With r2SCAN+rVV10, we obtain for the (010) surface of KYGeO4 in Pnma (remark: may be polar) a surface formation energy of 1.10 J/m^2. Calculations on the iron molybdenum oxide Fe₂Mo₃O₁₂ in R-3 with r2SCAN+U yield a theoretical density of 3.38 g/cm3 and an energy relative to competing phases of -11 meV/atom. With DD-r2SCANH with spin-orbit coupling, we obtain for Ba2TiPoO6 in Fm-3m a calculated bandgap energy of 2.90 eV. With DFT-r2SCAN, we obtain for Mn7Si2B6 in Cmmm an E_f of -0.39 eV/atom.